Computed values

PET-MAD-S 1.6 (machine-learned potential) predicts that AlIn4As3Sb2 (Cm) has a formation energy of -0.33 eV atom⁻¹.